Calculated properties

Q: What does r²SCAN give for Co5Ni6Pd in Cmmm?
A: The resistivity times mean free path along worst axis is 9.68 ×10⁻¹⁶ Ω m² and the spin polarisation of current is 76 %.

Task: estimate the r²SCAN result for Sc3CoGa5 in P-62m, no. 189.
Answer: resistivity times mean free path along worst axis 23.3 ×10⁻¹⁶ Ω m²

Q: What does r²SCAN give for Fe5NiRh6 in Cmmm, no. 65?
A: The resistivity times mean free path along worst axis is 18.3 ×10⁻¹⁶ Ω m² and the spin polarisation of current is 82 %.

Q: What does r²SCAN give for Y6In5Ga in Cmmm, no. 65?
A: The resistivity times mean free path along worst axis is 24.5 ×10⁻¹⁶ Ω m².

Task: estimate the r²SCAN result for Ca2Sc2Ge2O in I4/mmm, no. 139.
Answer: resistivity times mean free path along worst axis 160 ×10⁻¹⁶ Ω m²

Task: estimate the r²SCAN result for CaRh4Ga2Si in R-3m, no. 166.
Answer: resistivity times mean free path along worst axis 30.0 ×10⁻¹⁶ Ω m²

Q: What does r²SCAN give for LaIrInGa4 in P4/mmm?
A: The resistivity times mean free path along worst axis is 33.5 ×10⁻¹⁶ Ω m².

Q: What does r²SCAN give for Zr2Ti2Zn in C2/c, no. 15?
A: The resistivity times mean free path along worst axis is 33.1 ×10⁻¹⁶ Ω m².

Task: estimate the r²SCAN result for AgZn3 in P6_3/mmc, no. 194.
Answer: resistivity times mean free path along worst axis 10.4 ×10⁻¹⁶ Ω m²

Task: estimate the r²SCAN result for Y3Ni4Cu2 in C2/m.
Answer: resistivity times mean free path along worst axis 29.1 ×10⁻¹⁶ Ω m²

Task: estimate the r²SCAN result for HfZn2Ge in P4/mmm, no. 123.
Answer: resistivity times mean free path along worst axis 12.4 ×10⁻¹⁶ Ω m²

Task: estimate the r²SCAN result for SrMg2Au2 in I4/mmm, no. 139.
Answer: resistivity times mean free path along worst axis 16.7 ×10⁻¹⁶ Ω m²

Q: What does r²SCAN give for BaRu3Ge6 in Cmcm, no. 63?
A: The resistivity times mean free path along worst axis is 466 ×10⁻¹⁶ Ω m².

Q: What does r²SCAN give for Cr2Mn3C2 in C2/c, no. 15?
A: The resistivity times mean free path along worst axis is 61.7 ×10⁻¹⁶ Ω m² and the spin polarisation of current is -3 %.

Q: What does r²SCAN give for Hf6BBi2 in P-62m, no. 189?
A: The resistivity times mean free path along worst axis is 151 ×10⁻¹⁶ Ω m².

Task: estimate the r²SCAN result for RhPd4Ag in Fddd, no. 70.
Answer: resistivity times mean free path along worst axis 19.7 ×10⁻¹⁶ Ω m² and spin polarisation of current 25 %